{"compound": "Sr₂Fe₃O₃Se₂", "space_group": "Pbam", "system": "neutral V_O defect, 4g (0.23, 0.08, 0), oxygen-rich growth", "method": "DFT (r2SCAN)", "formation energy E_f [eV]": 5.09}
{"compound": "LiZn(CO₃)(OH)", "space_group": "Pmn2₁", "system": "neutral V_Li defect, in the lithium-rich limit", "method": "DFT (r2SCAN)", "formation energy E_f [eV]": 5.43}
{"compound": "MgAl₂Si₂", "space_group": "P3̄m1", "system": "neutral V_Si defect, in the silicon-rich limit", "method": "DFT (r2SCAN)", "formation energy E_f [eV]": 1.62}
{"compound": "Ca2CuZn2P3", "space_group": "P63/mmc", "system": "neutral Zn vacancy, Zn-rich", "method": "DFT (r2SCAN)", "formation energy E_f [eV]": 0.79}
{"compound": "BaPdGe₃", "space_group": "I4mm", "system": "neutral V_Ge defect, Wyckoff position 4b (0, 0.5, 0.25), in the Ge-rich limit", "method": "DFT (r2SCAN)", "formation energy E_f [eV]": 0.96}
{"compound": "L12 Fe₃Ga", "system": "neutral V_Ga defect, in the gallium-rich limit", "method": "DFT (r2SCAN)", "formation energy E_f [eV]": 2.67}
{"compound": "Ca6SnO8", "space_group": "Fm-3m", "system": "neutral Sn vacancy, Sn-rich", "method": "DFT (r2SCAN)", "formation energy E_f [eV]": 10.82}
{"compound": "La₃NiAlS₇", "space_group": "P6₃", "system": "neutral V_S defect, Wyckoff position 6c at (0.09, 0.22, 0.56), S-rich limit", "method": "DFT (r2SCAN)", "formation energy E_f [eV]": 2.89}
{"compound": "ZrSnTe", "space_group": "P4/nmm", "system": "neutral V_Te defect, in the tellurium-rich limit", "method": "DFT (r2SCAN)", "formation energy E_f [eV]": 3.25}
{"compound": "6H-BaRuO₃", "space_group": "P6₃/mmc", "system": "neutral V_O defect, Wyckoff position 6h (0.51, 0.03, 0.25), in the O-rich limit", "method": "DFT (r2SCAN)", "formation energy E_f [eV]": 3.42}
{"compound": "MnSeO₄", "space_group": "Pnma", "system": "neutral V_Se defect, in the selenium-rich limit", "method": "r2SCAN+U", "formation energy E_f [eV]": 5.69}
{"compound": "Th₇Os₃", "space_group": "P6₃mc", "system": "neutral V_Th defect, Wyckoff position 6c at (0.46, 0.54, 0.52), Th-rich limit", "method": "DFT (r2SCAN)", "formation energy E_f [eV]": 2.48}
{"compound": "Na₄Ag₂BiP", "space_group": "Amm2", "system": "neutral V_Bi defect, in the bismuth-rich limit", "method": "DFT (r2SCAN)", "formation energy E_f [eV]": 2.43}
{"compound": "orthorhombic InVO₄", "system": "neutral Vac_V defect, in the vanadium-rich limit", "method": "DFT (r2SCAN)", "formation energy E_f [eV]": 12.80}
{"compound": "farringtonite-type Co₃(PO₄)₂", "space_group": "P2₁/c", "system": "neutral V_O defect, Wyckoff 4e, x = 0.28, y = 0.64, z = 0.45, oxygen-rich growth conditions", "method": "r2SCAN+U", "formation energy E_f [eV]": 4.86}
{"compound": "EuAuIn", "space_group": "Pnma", "system": "neutral V_Au defect, in the gold-rich limit", "method": "DFT (r2SCAN)", "formation energy E_f [eV]": 1.88}
{"compound": "Y₂O₂(CN₂)", "space_group": "P3̄m1", "system": "neutral V_O defect, in the oxygen-rich limit", "method": "DFT (r2SCAN)", "formation energy E_f [eV]": 6.95}
{"compound": "Ti₃VN₄", "space_group": "Pm3̄m", "system": "neutral Vac_Ti defect, in the titanium-rich limit", "method": "DFT (r2SCAN)", "formation energy E_f [eV]": 3.52}
{"compound": "Co₃Pt₅", "space_group": "P4/mmm", "system": "neutral V_Pt defect, 2g (0, 0, 0.26), platinum-rich growth", "method": "DFT (r2SCAN)", "formation energy E_f [eV]": 1.68}
{"compound": "K₂CrO₄", "space_group": "Pnma", "system": "neutral V_K defect, Wyckoff position 4c at (0.34, 0.25, 0.92), K-rich limit", "method": "DFT (r2SCAN)", "formation energy E_f [eV]": 5.46}
{"compound": "In₂S", "space_group": "P31m", "system": "neutral V_In defect, Wyckoff position 3c at (0.29, 0, 0), In-rich limit", "method": "r2SCAN+rVV10", "formation energy E_f [eV]": 0.20}
{"compound": "C6H8CoO4", "space_group": "C2/c", "system": "neutral Co vacancy, Co-rich", "method": "r2SCAN+rVV10", "formation energy E_f [eV]": 2.44}
{"compound": "In3Ga5O12", "space_group": "Ia-3d", "system": "neutral O vacancy, O-rich", "method": "DFT (r2SCAN)", "formation energy E_f [eV]": 4.27}
{"compound": "zircon-type HfSiO₄", "system": "neutral V_Si defect, in the silicon-rich limit", "method": "DFT (r2SCAN)", "formation energy E_f [eV]": 13.75}
{"compound": "GaO", "space_group": "P4₁2₁2", "system": "neutral V_Ga defect, in the gallium-rich limit", "method": "DFT (r2SCAN)", "formation energy E_f [eV]": 5.48}
{"compound": "Ba₂CoB₆O₁₂", "space_group": "R3̄", "system": "neutral V_O defect, Wyckoff site 18f, x = 0.05, y = 0.21, z = 0.41, O-rich chemical potential", "method": "r2SCAN+U", "formation energy E_f [eV]": 6.06}
{"compound": "beta-CoSn₃", "system": "neutral V_Sn defect, 32g (0.2, 0.05, 0.04), tin-rich growth", "method": "DFT (r2SCAN)", "formation energy E_f [eV]": 0.96}
{"compound": "BaTa₄O₆", "space_group": "P4/mmm", "system": "neutral V_Ta defect, Wyckoff position 2h (0.5, 0.5, 0.26), in the Ta-rich limit", "method": "DFT (r2SCAN)", "formation energy E_f [eV]": 1.77}
{"compound": "TaNb₂O₆", "space_group": "P4₂/mnm", "system": "neutral V_O defect, 8j site at (0.3, 0.3, 0.34), O-rich conditions", "method": "DFT (r2SCAN)", "formation energy E_f [eV]": 5.51}
{"compound": "Cs2AgAuCl6", "space_group": "I4/mmm", "system": "neutral Au vacancy, Au-rich", "method": "r2SCAN+rVV10", "formation energy E_f [eV]": 1.99}
{"compound": "BaNi₂Si₂", "space_group": "Cmcm", "system": "neutral V_Ba defect, in the barium-rich limit", "method": "DFT (r2SCAN)", "formation energy E_f [eV]": 3.56}
{"compound": "Mn₄Ta₂O₉", "space_group": "P3̄c1", "system": "neutral V_Mn defect, 4d (1/3, 2/3, z) with z = 0.3, Mn-rich chemical potentials", "method": "r2SCAN+U", "formation energy E_f [eV]": 3.34}